Ca4P6O19 (space group P-1), Ca vacancy, site 2i at 0.19 0.01 0.63; r2SCAN with HSE06 band edges (remark: further charges may be stable); zero phonon line (electron capture at charge -1) 4.90 eV; relaxation energy (electron capture at charge -1) 1.92 eV; mean phonon energy (electron capture at charge -1) 81 meV; lower bound on the Huang Rhys factor (electron capture at charge -1) 23.7; classical barrier to nonradiative capture (electron capture at charge -1) 1.15 eV; emission peak if radiative (electron capture at charge -1) 2.98 eV
α-PbO2-type GeO2, nitrogen-for-oxygen substitution (N(O)), growth conditions most conducive to defect formation; r2SCAN with HSE06 band edges; formation energy with Fermi level in mid gap 2.55 eV
CaFe2O4-type MgAl2O4, lithium-for-magnesium substitution (Li(Mg)); r2SCAN with HSE06 band edges (remark: further charges may be stable); zero phonon line (electron capture at charge 0) 5.77 eV; relaxation energy (electron capture at charge 0) 1.80 eV; mean phonon energy (electron capture at charge 0) 75 meV; lower bound on the Huang Rhys factor (electron capture at charge 0) 23.9; classical barrier to nonradiative capture (electron capture at charge 0) 2.19 eV; emission peak if radiative (electron capture at charge 0) 3.97 eV
monoclinic ZrO2 (space group P21/c), Nb on Zr's site next to interstitial F; PBE0 (remark: Nb_Zr–F_i(+2) can rearrange into a lower defect; Nb_Zr–F_i(+2) is lower with its parts further apart; Nb_Zr–F_i can rearrange into a lower defect; the host may rearrange around Nb_Zr–F_i(+2)); transition level above valence band (+2/+1) 0.76 eV
Ba4SrCa4(101) surface (space group I4/mmm, #139), top layer 2 Ca, then Ba; r²SCAN; work function 2.55 eV
Mg5CdS6 (space group C2/m), F on S's site, site 4i at 0.24 0 0.76; r2SCAN with HSE06 band edges; unpaired electrons (charge +1) 0.00; unpaired electrons (charge 0) 1; unpaired electrons (charge -1) 0.00
Bi4InS7(010) surface (space group Cm, #8), top layer Bi4InS7, then Bi4InS7; r2SCAN+rVV10; work function 4.37 eV
Sr3Al2N4(101) surface (space group Pnna, #52), top layer Sr, then Sr and N; r²SCAN; surface energy 1.16 J/m²
Rb3W2Cl9 (space group P63/mmc), (10-11) surface, ending in Cl over Rb; r2SCAN+U+rVV10; outer atoms move out from slab middle (Cl) -0.03 Å
CaCl2-type PtO2, nitrogen-for-oxygen substitution (N(O)); r2SCAN with HSE06 band edges; unpaired electrons (charge +1) 0.00; unpaired electrons (charge 0) 1; unpaired electrons (charge -1) 0.00
B19 TiAu(101) surface (space group Pmma, #51), top layer Au, then Au; r²SCAN; work function 4.53 eV
AgAsSeO6(10-10) surface (space group P312, #149), top layer Se, then 2 O; r²SCAN; work function 6.46 eV